PBE predicts that FeNiZnSn (P4mm, no. 99) has an a-axis length of 3.012 Å, a unit-cell edge length c of 6.416 Å, a crystallographic density D_x of 8.518 g/cm³ and an average nearest-neighbor distance ⟨d_NN⟩ of 2.596 Å.

PBE gives Tb3Fe4Pb4 (Immm, no. 71) a volume of 22.2 Å³ per atom.